Simulation summary

H-doped ZnO (P63mc, 6.25% of O sites substituted, 2.6×10²¹ cm⁻³) (non-SOC calculation, ordered array of charge-neutral dopants, undoped r2SCAN cell parameters, dopant point group 3m) was studied in TASK on r2SCAN geometries (remark: the same calculation in HSE06 missed its lab check; another form is close in energy, and other methods may prefer it), where its shift of the absorption onset to higher energy on filling the rigid bands of the undoped host with as many electrons equals 1.948 eV, its m*_e,opt of the undoped host in the RBA at matched carrier density equals 0.559 m_e and its unscreened plasma frequency ħω_p (rigid-band model of the undoped host, same electron density) equals 2.55 eV.
ZnO (P63mc) with I on 6.25% of the O sites (2.6×10²¹ cm⁻³) (periodic array of neutral dopants, at the undoped r2SCAN lattice, no spin-orbit coupling) was studied in LAK on r2SCAN geometries (remark: the same calculation in HSE06 missed its lab check), where its shift of the absorption onset to higher energy on filling the rigid bands of the undoped host with as many electrons equals 1.965 eV, its m*_e,opt of the undoped host in the RBA at matched carrier density equals 0.579 m_e and its unscreened plasma frequency ħω_p (rigid-band model of the undoped host, same electron density) equals 2.51 eV.
F-43m InAs containing 6.6×10²⁰ cm⁻³ of Mg_In defects (3.7% of In sites) (non-SOC calculation, ordered array of charge-neutral dopants, undoped r2SCAN+rVV10 cell parameters) was studied in HSE06 on r2SCAN geometries (remark: this method missed its lab check), where its energy upshift ΔE of the fundamental absorption edge equals 0.460 eV, its hole optical effective mass equals 0.469 m_e and its bare free-carrier plasmon energy equals 1.39 eV.
InAs (F-43m) with Zn on 6.25% of the In sites (1.1×10²¹ cm⁻³) (periodic array of neutral dopants, at the undoped r2SCAN+rVV10 lattice, no spin-orbit coupling) was studied in HSE06 on r2SCAN geometries (remark: this method missed its lab check), where its rigid-band blue shift of the absorption edge of the undoped host at the same hole density equals 0.592 eV, its m_opt (pristine host, rigid-band model, equal hole density) equals 0.477 m_e and its bare plasma frequency ω_p of the pristine host under rigid-band p-type doping to the same carrier density equals 1.79 eV.